Simulation summary

Q: What does RPBE at r2SCAN's lattice give for Al on Ge's site next to P on Ge's site in α-quartz GeO2 (P3121) (charge 0, C1 symmetry, local vibrational mode: the highest of 12, mainly a stretch of O-P) (remark: its lab check passed, but had no case like this)?
A: The ν_harm is 1132 cm^-1.

Task: estimate the LAK on r2SCAN geometries result for an O atom (bonded to 2 In, 1 Ga and 1 Zn at 2.07 to 2.20 Å) in amorphous 1:2:1 indium-gallium-zinc oxide (non-defective cell, melt-quench realization 8) (remark: such values missed their lab check; a learned potential made the glass).
Answer: C_Q(¹⁷O) 2.09 MHz